DFT results

Q: What does GGA-PBEsol give for a neutral Al vacancy (site 1 of 3) in TiRh6Al5 (Cmmm) (36-atom cell)?
A: The D(E) averaged from about 0.4 eV below to about 0.4 eV above EF is 0.317 states/eV per atom.

Task: estimate the HISS result for the neutral Sr vacancy (V(Sr)) in SrIn5 (#191) (supercell of 36 atoms) (remark: doubtful).
Answer: D(E) averaged from about 0.4 eV below to about 0.4 eV above EF 0.417 states/eV per atom

Task: estimate the HSEsol result for a neutral Rh-on-Si antisite in MgRh2Si (P4/mmm) (32-atom cell) (remark: doubtful: a missing or small moment may come from starting with too little spin, or none).
Answer: D(E) averaged from about 0.4 eV below to about 0.4 eV above EF 0.279 states/eV per atom

Q: What does r2SCAN+SOC give for Ag substituting for Nb in WC-type NbN (P-6m2) (1 in 27) (remark: doubtful: the average over energy may be far from the value at the Fermi level itself, and can even change the other way)?
A: The D(E) averaged from about 0.4 eV below to about 0.4 eV above EF is 0.133 states/eV per atom.

Q: What does DFT-LDA give for famatinite Cu3SbS4 (I-42m)?
A: The D(E) averaged from about 0.4 eV below to about 0.4 eV above EF is 0.251 states/eV per atom.

Task: estimate the N12 result for NiSbTe (P213).
Answer: D(E) averaged from about 0.4 eV below to about 0.4 eV above EF 0.492 states/eV per atom

Task: estimate the HSE06 hybrid DFT result for substitutional Al on the Co site (Al(Co)) in CaCoGa4 (#11) (on 1 of 4 sublattice sites).
Answer: D(E) averaged from about 0.4 eV below to about 0.4 eV above EF 0.313 states/eV per atom

Task: estimate the r2SCAN meta-GGA result for substitutional Ti on the Al site (Ti(Al)) (site 2 of 2) in D022 VAl3 (on 1 of 27 sublattice sites).
Answer: D(E) averaged from about 0.4 eV below to about 0.4 eV above EF 0.289 states/eV per atom

Q: What does HISS give for substitutional Ge on the Co site (Ge(Co)) (site 1 of 2) in α-Co2Si (on 1 of 16 sublattice sites)?
A: The D(E) averaged from about 0.4 eV below to about 0.4 eV above EF is 0.182 states/eV per atom, the spin polarization near the Fermi level is 18.26 %, the net spin magnetization integrated over the cell is 15.02 μB and the maximum local spin moment is 1.632 μB.

Task: estimate the GGA-PBEsol result for Ta3W2Mo (#65).
Answer: D(E) averaged from about 0.4 eV below to about 0.4 eV above EF 0.736 states/eV per atom, Hill-averaged shear modulus GH 81.81 GPa, Hill-averaged Young's modulus 222.0 GPa and isotropic Poisson ratio (VRH) 0.356

Q: What does GGA-PBEsol give for a neutral N interstitial defect (N(i)) in Au3In (#221) (supercell of 32 atoms)?
A: The D(E) averaged from about 0.4 eV below to about 0.4 eV above EF is 0.340 states/eV per atom.

Q: What does r2SCAN+SOC give for neutral interstitial Si (Si(i)) in Ge2Si5C5 (#156) (supercell of 48 atoms)?
A: The D(E) averaged from about 0.4 eV below to about 0.4 eV above EF is 0.092 states/eV per atom.